Calculations on Pb6SSeTe4 (Cm, no. 8) with GFN1-xTB (tight binding) yield a lowest optical-branch frequency at the BZ center (negative for an imaginary mode) of 30.29 cm^-1.